compound; space group; case; theory; remark; isotropic ²⁹Si hyperfine coupling a [MHz]; axial ²⁹Si hyperfine coupling b (A∥ = a + 2b) [MHz]
4H-SiC; P63mc; Si on C's site next to Si on C's site, 4H polytype, charge +1, spin 1/2, on the hexagonal site of C and the hexagonal site of C, about Cs symmetry, nucleus: Si with 3 C at 1.86 to 1.87 Å and 1 Si at 2.22 Å, 2.22 Å from the atom with the most spin, mean of 2 alike; r2SCAN on HSE06 geometries; the isotropic part lacks core polarization; -54.3; -15.2